Calculated properties

| compound | case | theory | remark | result |
|---|---|---|---|---|
| amorphous In-Zn-O with In:Zn = 1:5 | In atom (bonded to 5 O; 3.55 Å from the defect) at interstitial H (charge -1; as H on metal; nearest metals Zn at 1.6 Å, Zn at 1.7 Å, Zn at 2.7 Å, Zn at 2.7 Å and Zn at 2.8 Å) | HSE06 on r²SCAN geometries | such values missed their lab check, which had only other elements; a learned potential made the glass; usually not the lowest form at this charge | ¹¹⁵In nuclear quadrupole coupling constant (C_Q) 210 MHz |
| amorphous Si₃₀B₈O₇₂ (borosilicate glass, 4 B : 15 Si) | reaction Si-O + HF → Si-F + H-O of one molecule with one Si-O bond, single site chosen for a low-energy product: bond length 1.63 Å, Si under attack bound to 4 O, departing O bound to 1 B and 1 Si with a bond angle of 137° | PBE0-D3(BJ) on r²SCAN+rVV10 geometries | the glass is a bond-switching model | calculated E_g(Γ) before the molecule arrives 8.28 eV; calculated E_g (supercell, Γ, pre-reaction complex) 8.23 eV; calculated electronic gap of the cell at k = 0 in the transition state (TS) 8.27 eV; calculated zone-centre energy gap of the cell at the product geometry 8.36 eV |
| lanthanum-doped HfO₂ in the polar Pca2_1 phase, La on 12.5% of cation sites with compensating V_O on 3.12% of O sites | fully relaxed, one Hf₂₈La₄O₆₂ special quasirandom structure (SQS), single-domain, x_1 along the long axis and x_3 along P, with P referenced to fluorite | r2SCAN meta-GGA | not checked against measurements | stiffness matrix element C11 285 GPa; stiffness matrix element C22 359 GPa; stiffness matrix element C33 358 GPa; stiffness matrix element C23 130 GPa; stiffness matrix element C13 113 GPa; stiffness matrix element C12 114 GPa |
| clean Cu(111) versus β-Si₃N₄(0001) with surface densities of 6.0 nm⁻² OH and 6.0 nm⁻² NH | initial uptake of HfCl4 after the inhibitor acetylacetone (enol) (100 Pa; a full layer wherever it stays), p_precursor = 10 Pa | transition-state theory on r²SCAN+rVV10 (no better than guessing on published processes) | this method missed its lab check on sticking probabilities; first steps on ideal surfaces, not a film's selectivity; the limits are for a further step that takes 1 s or no time; the slab has a lower form; this approach missed its lab check on selectivity; uptake on Cu(111) may be too high; uptake on hydroxylated Si3N4 may be too low | lower bound on log₁₀(r_Cu(111)/r_Si₃N₄) for hydroxylated Si₃N₄ at 150 °C 0.0; lower bound on log₁₀(r_Cu(111)/r_Si₃N₄) for hydroxylated Si₃N₄ at 250 °C 0.0; upper bound on log10 of the Cu(111):hydroxylated Si₃N₄ uptake-rate ratio at 150 °C 6.8; upper bound on log10 of the Cu(111):hydroxylated Si₃N₄ uptake-rate ratio at 250 °C 6.5 |